Calculations on trigonal Ge2Li3Ni4 (space group P-3m1, no. 164) (element: Li) with DFT-r2SCAN yield a binding energy of the most weakly bound Li atom of 0.64 eV, a voltage to remove the most loosely bound lithium atom of 0.64 V and a negative of the relaxation volume of the lowest-energy Li vacancy of 1.0 Å3.
With DFT-r2SCAN, we obtain for monoclinic Li2O2 (space group P21/c, no. 14) (element: Li) a binding energy of the most weakly bound Li atom of 3.81 eV, a voltage to remove the most loosely bound lithium atom of 3.81 V, a negative of the relaxation volume of the lowest-energy Li vacancy of -4.8 Å3 and a change in total magnetization of the cell upon extraction of one lithium atom of 1 μB.